MgPdTe in F-43m by r2SCAN → formation energy -0.7 eV per atom
triclinic NbSb2O5Cl in P-1, missing O atom by the study of a defect in HSE06 (with r2SCAN+rVV10's lattice and size correction) → E_C − E_D (HSE06) 0.75 eV, ΔE between deepest V_O level and nearest band edge (HSE06) 0.75 eV
LiTcO2F4 in P-421m by r2SCAN+rVV10 → self-trapped hole (STH) binding energy 1.37 eV, self-trapped hole level depth 2.94 eV
RbNa2 in P6/mmm by r2SCAN → crystal density 1.33 g/cc, energy relative to the most stable decomposition products 49 meV atom⁻¹, energy of cohesion 0.92 eV per atom, density of states at the Fermi energy 0.56 per eV per atom